First-principles data

ordered W0.75Mo0.25S2 in P-6m2, -4.5% biaxial strain in the (0001) plane, other dimensions held
functional: CHGNet 0.3.0+D3(BJ) (machine-learned potential)
total energy per atom referenced to zero strain: 57.36 meV/atom
mean in-plane stress (negative in compression): -11.70 GPa

InGaZnO4 in R3m, +1% biaxial strain in the (0001) plane
functional: CHGNet 0.3.0 (machine-learned potential)
total energy per atom referenced to zero strain: 1.593 meV/atom
mean in-plane stress (negative in compression): 1.962 GPa

FeCoB2 in P21/m, +2.4% biaxial strain in the (010) plane, other dimensions held
functional: PBEsol
remark: doubtful
total energy per atom referenced to zero strain: 17.63 meV/atom

MoCrO5S in Pm, -0.5% biaxial strain in the (001) plane
functional: PBE+D3(BJ)
total energy per atom referenced to zero strain: 0.214 meV/atom
mean in-plane stress (negative in compression): -0.404 GPa

RuCoNiSi6 in P3m1, +1% uniaxial strain along [11-20]
functional: PET-OMat-S (machine-learned potential)
total energy per atom referenced to zero strain: 0.395 meV/atom
uniaxial stress (+ tensile, − compressive): 0.960 GPa

PdAu7 in Cmmm, -2% uniaxial strain along [100]
functional: PET-OMAD-S (machine-learned potential)
total energy per atom referenced to zero strain: 1.853 meV/atom
uniaxial stress (+ tensile, − compressive): -1.949 GPa

SnSi5 in I-4m2, -3.6% uniaxial strain along [100]
functional: PBEsol
total energy per atom referenced to zero strain: 12.55 meV/atom
uniaxial stress (+ tensile, − compressive): -4.769 GPa

NiO in R-3m, +3% biaxial strain in the (0001) plane, other dimensions held
functional: rigid-ion Morse (force field)
total energy per atom referenced to zero strain: 21.90 meV/atom
mean in-plane stress (negative in compression): 11.82 GPa

Ge3Si11 in R3m, +0.5% uniaxial strain along [0001]
functional: SevenNet-l3i5 (machine-learned potential)
total energy per atom referenced to zero strain: 0.210 meV/atom
uniaxial stress (+ tensile, − compressive): 0.635 GPa

ZrSnGe4Si2O16 in Cm, -0.8% uniaxial strain along [001]
functional: SevenNet-0 (machine-learned potential)
total energy per atom referenced to zero strain: 0.543 meV/atom
uniaxial stress (+ tensile, − compressive): -2.176 GPa

Nb2CN in Imma, -0.5% uniaxial strain along [100]
functional: PET-OMat-S (machine-learned potential)
total energy per atom referenced to zero strain: 0.460 meV/atom
uniaxial stress (+ tensile, − compressive): -2.682 GPa

RuAu4 in R-3m, -0.75% biaxial strain in the (0001) plane
functional: SevenNet-0 (machine-learned potential)
total energy per atom referenced to zero strain: 1.438 meV/atom
mean in-plane stress (negative in compression): -1.874 GPa

Al2NP in R3m, +3% biaxial strain in the (0001) plane, other dimensions held
functional: MACE-MPA-0 (machine-learned potential)
total energy per atom referenced to zero strain: 20.60 meV/atom
mean in-plane stress (negative in compression): 6.858 GPa

Ta2VC3 in Immm, +2.4% biaxial strain in the (100) plane, other dimensions held
functional: PET-MAD-S 1.6 (machine-learned potential)
total energy per atom referenced to zero strain: 21.20 meV/atom
mean in-plane stress (negative in compression): 12.91 GPa

YSc2InN4 in I4/mmm, -4.5% uniaxial strain along [110], other dimensions held
functional: PBE
total energy per atom referenced to zero strain: 30.03 meV/atom
uniaxial stress (+ tensile, − compressive): -17.27 GPa

HfWTi2O8 in Pm, -4.5% uniaxial strain along [100], other dimensions held
functional: SevenNet-0 (machine-learned potential)
total energy per atom referenced to zero strain: 18.06 meV/atom
uniaxial stress (+ tensile, − compressive): -10.87 GPa

Pb4SnTe5 in C2/m, -0.5% biaxial strain in the (100) plane
functional: GFN1-xTB (tight binding)
total energy per atom referenced to zero strain: 0.458 meV/atom
mean in-plane stress (negative in compression): -0.492 GPa

ordered In0.875Ga0.125As in Pm, -1.5% biaxial strain in the (001) plane
functional: MACE-MPA-0 (machine-learned potential)
total energy per atom referenced to zero strain: 4.401 meV/atom
mean in-plane stress (negative in compression): -1.652 GPa

Cd2AsCl in P3m1, +2% uniaxial strain along [0001]
functional: PBEsol
total energy per atom referenced to zero strain: 0.550 meV/atom
uniaxial stress (+ tensile, − compressive): 0.490 GPa

In3Ga2AlP6 in Cm, +2.25% biaxial strain in the (001) plane, other dimensions held
functional: LDA
remark: doubtful
total energy per atom referenced to zero strain: 11.75 meV/atom

TiMo in Cmmm, +1.2% shear strain between [100] and [010]
functional: PET-MAD-S 1.6 (machine-learned potential)
total energy per atom referenced to zero strain: 0.387 meV/atom
shear stress τ: 0.645 GPa

AgCuAl3 in Cm, +0.8% uniaxial strain along [100]
functional: EAM (force field)
remark: doubtful: it relaxed to a cell whose proportions differ from the given one's by over 8%
total energy per atom referenced to zero strain: 0.375 meV/atom
uniaxial stress (+ tensile, − compressive): 0.925 GPa

ordered Sn0.25Ge0.25Si0.5O2 in Pm, -1.5% biaxial strain in the (100) plane
functional: PBEsol
total energy per atom referenced to zero strain: 5.917 meV/atom
mean in-plane stress (negative in compression): -6.400 GPa

NbSiC2 in P3m1, +1% biaxial strain in the (0001) plane
functional: PET-OMAD-S (machine-learned potential)
total energy per atom referenced to zero strain: 2.591 meV/atom
mean in-plane stress (negative in compression): 3.364 GPa

wurtzite InSb, +1.5% uniaxial strain along [1-100], other dimensions held
functional: LDA
total energy per atom referenced to zero strain: 1.780 meV/atom
uniaxial stress (+ tensile, − compressive): 1.126 GPa

Cr2O3 in R-3c, +2% biaxial strain in the (10-10) plane, other dimensions held
functional: MACE-MPA-0 (machine-learned potential)
total energy per atom referenced to zero strain: 10.91 meV/atom
mean in-plane stress (negative in compression): 8.046 GPa

orthorhombic CsPbBr3, +1% uniaxial strain along [100]
functional: MACE-MPA-0+D3(BJ) (machine-learned potential)
total energy per atom referenced to zero strain: 0.136 meV/atom
uniaxial stress (+ tensile, − compressive): 0.113 GPa

BaPbTi2O6 in P4/mmm, -1.5% biaxial strain in the (001) plane
functional: PBE
remark: doubtful: it includes the strain energy of another functional's geometry
total energy per atom referenced to zero strain: 17.16 meV/atom

Cu4TiS4 in I-42m, -4.5% biaxial strain in the (001) plane
functional: PET-OMAD-S+D3(BJ) (machine-learned potential)
total energy per atom referenced to zero strain: 25.80 meV/atom
mean in-plane stress (negative in compression): -6.167 GPa

KAgO in I4/mmm, +4.5% shear strain between [110] and [001]
functional: PET-MAD-S 1.6 (machine-learned potential)
total energy per atom referenced to zero strain: 1.268 meV/atom
shear stress τ: 0.400 GPa

Mg6ZnO7 in R-3m, +2.4% biaxial strain in the (0001) plane, other dimensions held
functional: PET-MAD-S 1.6+D3(BJ) (machine-learned potential)
total energy per atom referenced to zero strain: 13.68 meV/atom
mean in-plane stress (negative in compression): 9.392 GPa

YRe2SiC in Cmcm, +0.5% uniaxial strain along [001]
functional: SevenNet-0 (machine-learned potential)
total energy per atom referenced to zero strain: 0.157 meV/atom
uniaxial stress (+ tensile, − compressive): 0.623 GPa